* Ba2YCu2Si2 (R-3m): r2SCAN+rVV10 modulus of rigidity (G) 13 GPa, Young's modulus (Y) 35 GPa
* MgS (Pnma): r2SCAN modulus of rigidity (G) 18 GPa, Young's modulus (Y) 48 GPa
* Ca2Th3Ge3C (P63/mcm), (0001) surface: r2SCAN surface formation energy 1.1 J m-2
* monoclinic C16H17O2N (001) (P21, No. 4): r2SCAN+D4 surface formation energy 0.2 J m-2
* LiNiSn (Pnma): r2SCAN density ρ 6.06 g/cc, ΔE vs. competing phases 29 meV per atom, N(EF) 0.39 per eV per atom
* tetragonal CuMg4O5 (I4/mmm, No. 139): r2SCAN density ρ 4.30 g/cc, ΔE vs. competing phases 38 meV per atom, E_coh 4.99 eV/atom, N(EF) 0.09 per eV per atom
* MgCdHfTe4 (I-4): r2SCAN+rVV10 density ρ 5.55 g/cc, ΔE vs. competing phases 190 meV per atom, E_coh 3.51 eV/atom
* hexagonal Ti2Co3Si (21-30) (P63/mmc, No. 194): r2SCAN workfunction 4.1 eV
* cubic CsAu (210) (Fm-3m, No. 225): r2SCAN+rVV10 surface formation energy 0.2 J m-2
* orthorhombic Hf3Os2AuIn (Cmmm, No. 65): revTPSS formation enthalpy -0.5 eV/atom
* Gd3Be4ScAl4O16 (Pm): HSE06 computed min. direct gap 6.25 eV
* orthorhombic Ni4Zn2AlGe (010) (Pmmm, No. 47), no spin: r2SCAN surface formation energy 1.5 J m-2
* trigonal FeCo3Al2 (P-3m1, No. 164): r2SCAN modulus of rigidity (G) 117 GPa, Young's modulus (Y) 292 GPa
* famatinite-type In0.25Ga0.75N: r2SCAN+rVV10 modulus of rigidity (G) 93 GPa, Young's modulus (Y) 238 GPa
* hexagonal Al2(CO3)3 (P63/m, No. 176): DD-RSH-CAM computed bandgap 11.1 eV
* monoclinic Na2Ca11Mg21Pt2O36 (111) (Cm, No. 8): r2SCAN (remark: perhaps lowered by a distortion) surface formation energy 1.6 J m-2
* rhombohedral Mn3Hf2N5 (R-3m, No. 166): r2SCAN V/N 11 Å³/atom
* PbAl2O4 (Cmcm): DD-RSH-CAM with spin-orbit coupling computed difference between the lowest direct and fundamental band gaps (E_dir − Eg) in DD-RSH-CAM 0.00 eV
* CsCl-type RhZn: r2SCAN V/N 13 Å³/atom
* orthorhombic SmAu4Si2 (131) (Cmmm, No. 65): r2SCAN workfunction 4.6 eV
* La2Y68Hf3Mo11O144 (P-1): r2SCAN density ρ 5.51 g/cc, ΔE vs. competing phases 6 meV per atom, E_coh 6.99 eV/atom
* monoclinic Ti2ClF7 (C2/c, No. 15): r2SCAN formation enthalpy -3.4 eV/atom
* ScTe2 (C2/m): rev-vdW-DF2 V/N 31 Å³/atom
* FeVW6Se16 (Pmm2): r2SCAN+rVV10 largest atom-resolved magnetic moment 2.74 μB, magnetic polarization J 0.02 T, magnitude of the spin polarisation of the Fermi-level density of states 100 %
* CaSiN2 (I-42d), (102) surface: r2SCAN surface formation energy 1.9 J m-2
* orthorhombic BaSrCa5Bi2SiO6 (Cmcm, No. 63): PBEsol bulk elastic modulus 53 GPa
* TiMo7N12 (Cm): PBEsol magnetic moment 0.0 μB/atom
* rhombohedral Pb4PtIr3O14 (R-3m, No. 166): the RPA on formation and cohesion (on r2SCAN's orbitals) formation energy in the random phase approximation -0.96 eV/atom, E_coh (RPA) 4.31 eV/atom
* monoclinic Na3Sr2TaO6 (131) (C2/m, No. 12): r2SCAN (remark: on (131), nearest to O) r2SCAN H2* dissociation barrier 0.02 eV, r2SCAN saddle-point energy for H2 dissociation -0.08 eV
* tetragonal AuO2 (P42/mnm, No. 136): r2SCAN+rVV10 formation enthalpy 0.1 eV/atom
* monoclinic Ca3MgSb2N6 (C2/m, No. 12): r2SCAN+rVV10 modulus of rigidity (G) 110 GPa, Young's modulus (Y) 266 GPa
* Y23AgAl8O48 (Pm), gap: HSE06, wavelength: 589, thickness: 500: r2SCAN with independent particles and HSE06's gap polarization anisotropy of the absorption onset 3.60 eV, absorption coefficient at 589 nm 0.00 per μm, maximum theoretical power conversion efficiency (PCE) of a solar absorber layer 500 nm thick 4.2 %, independent-particle electronic dielectric constant 3.59